Calculated properties

SrMgAl in Imma was studied in DFT (r2SCAN), where its volume-normalized absorption cross section of a small nanosphere in water (400–700 nm) equals 26 μm²/μm³ and its volume-normalized absorption cross section of a small nanosphere in water (700–1350 nm) equals 4.7 μm²/μm³.

Within DFT (r2SCAN), Sr2BiO4 in Pbam is found to have a volume-normalized absorption cross section of a small nanosphere in water (400–700 nm) of 5.4 μm²/μm³ and a volume-normalized absorption cross section of a small nanosphere in water (700–1350 nm) of 1.5 μm²/μm³.

Within DFT (r2SCAN), Ni₅Pd₄ in I4/mmm is found to have a volume-normalized absorption cross section of a small nanosphere in water (400–700 nm) of 17 μm²/μm³ and a volume-normalized absorption cross section of a small nanosphere in water (700–1350 nm) of 3.1 μm²/μm³.

SrCaSi in P6̄2m was studied in DFT (r2SCAN), where its volume-normalized absorption cross section of a small nanosphere in water (400–700 nm) equals 17 μm²/μm³ and its volume-normalized absorption cross section of a small nanosphere in water (700–1350 nm) equals 1.9 μm²/μm³.

LaMgGa₂Al₂ in P3̄m1 was studied in DFT (r2SCAN), where its volume-normalized absorption cross section of a small nanosphere in water (400–700 nm) equals 13 μm²/μm³ and its volume-normalized absorption cross section of a small nanosphere in water (700–1350 nm) equals 3.7 μm²/μm³.

Y2Rh3IrSi4 in P-4m2 was studied in DFT (r2SCAN), where its volume-normalized absorption cross section of a small nanosphere in water (400–700 nm) equals 20 μm²/μm³ and its volume-normalized absorption cross section of a small nanosphere in water (700–1350 nm) equals 6.9 μm²/μm³.

Within DFT (r2SCAN), Y5Ge3O in P63/mcm is found to have a volume-normalized absorption cross section of a small nanosphere in water (400–700 nm) of 13 μm²/μm³ and a volume-normalized absorption cross section of a small nanosphere in water (700–1350 nm) of 6.1 μm²/μm³.

Within DFT (r2SCAN), BaAu₂Sn₄ in P4₂/mnm is found to have a volume-normalized absorption cross section of a small nanosphere in water (400–700 nm) of 12 μm²/μm³ and a volume-normalized absorption cross section of a small nanosphere in water (700–1350 nm) of 3.5 μm²/μm³.

Hf₂Zr₃In in Pmc2₁ was studied in DFT (r2SCAN), where its volume-normalized absorption cross section of a small nanosphere in water (400–700 nm) equals 14 μm²/μm³ and its volume-normalized absorption cross section of a small nanosphere in water (700–1350 nm) equals 3.8 μm²/μm³.

Within DFT (r2SCAN), MgPd₂Au₂ in C2/m is found to have a volume-normalized absorption cross section of a small nanosphere in water (400–700 nm) of 22 μm²/μm³ and a volume-normalized absorption cross section of a small nanosphere in water (700–1350 nm) of 5.6 μm²/μm³.

BaCaMg2Ag4 in R-3m was studied in DFT (r2SCAN), where its volume-normalized absorption cross section of a small nanosphere in water (400–700 nm) equals 44 μm²/μm³ and its volume-normalized absorption cross section of a small nanosphere in water (700–1350 nm) equals 4.5 μm²/μm³.

Within DFT (r2SCAN), ScMgAuSn in Pmmm is found to have a volume-normalized absorption cross section of a small nanosphere in water (400–700 nm) of 16 μm²/μm³ and a volume-normalized absorption cross section of a small nanosphere in water (700–1350 nm) of 6.6 μm²/μm³.

Within DFT (r2SCAN), Y₂Ni₂Pt in Immm is found to have a volume-normalized absorption cross section of a small nanosphere in water (400–700 nm) of 15 μm²/μm³ and a volume-normalized absorption cross section of a small nanosphere in water (700–1350 nm) of 5.9 μm²/μm³.

Within DFT (r2SCAN), Pd₃ZnB in Cmmm is found to have a volume-normalized absorption cross section of a small nanosphere in water (400–700 nm) of 18 μm²/μm³ and a volume-normalized absorption cross section of a small nanosphere in water (700–1350 nm) of 6.7 μm²/μm³.

Within DFT (r2SCAN), BaCuZn₄ in C2/m is found to have a volume-normalized absorption cross section of a small nanosphere in water (400–700 nm) of 16 μm²/μm³ and a volume-normalized absorption cross section of a small nanosphere in water (700–1350 nm) of 4.5 μm²/μm³.

GdCu₂Si₂ in I4/mmm was studied in DFT (r2SCAN), where its volume-normalized absorption cross section of a small nanosphere in water (400–700 nm) equals 15 μm²/μm³ and its volume-normalized absorption cross section of a small nanosphere in water (700–1350 nm) equals 6.6 μm²/μm³.